Calculated properties

Sr2SnO4 (Cmce), Te substituting for Sn, 1 in 4; HSE (remark: doubtful: it includes the strain energy of another functional's geometry); substitutional energy: 3.38 eV